DFT results

Within ωB97M-V//ωB97X-D3(BJ), gaseous CoHI(CO)2(NO) (remark: spin-contaminated) is found to have an E_T − E_S of 32.8 kJ/mol.

gaseous MoCp(CO)(NO) was studied in PBE0-D3(BJ)//ωB97X-V, where its E_T − E_S equals 17.0 kJ/mol.

Within PBE0-D3(BJ)//ωB97X-D3(BJ), gaseous RhCp(CO) is found to have an E_T − E_S of -0.2 kJ/mol.

gaseous MoHCp(CO)2 was studied in PBE0-D3(BJ)//ωB97X-D3(BJ), where its E_T − E_S equals 18.6 kJ/mol.

Within PBE0-D3(BJ), gaseous [VMe4]2 (remark: a ground state's spin is unsure) is found to have a relative energy of the triplet state (singlet = 0) of 0.0 kJ/mol.

gaseous Ni(dmap)2 (dmap: 1-dimethylamino-2-propoxide) was studied in r2SCAN-D4//ωB97X-D3(BJ), where its E_T − E_S equals 21.1 kJ/mol.

gaseous Ni(tmeda)(SiH3)Cl (tmeda: tetramethylethylenediamine) was studied in PBE0-D3(BJ)//ωB97X-D3(BJ), where its E_T − E_S equals 0.1 kJ/mol.

Within PBE0-D3(BJ), gaseous RuOF4 is found to have an energy of the triplet relative to the singlet of 25.7 kJ/mol.